{"compound": "CrCoO3", "space_group": "No. 148", "method": "r2SCAN+U", "in-plane (ab) electron effective mass [mₑ]": 5.3, "electron effective mass along [001] [mₑ]": 3.4}
{"compound": "C16H14CdN4O2Se2", "space_group": "No. 14", "method": "r2SCAN+rVV10", "electron mass in a direction 19° away from the perpendicular to the b–c plane [mₑ]": 1.5, "electron effective mass m_e* at 19° from c [mₑ]": 3.6, "effective electron mass in the b direction [mₑ]": 7.8}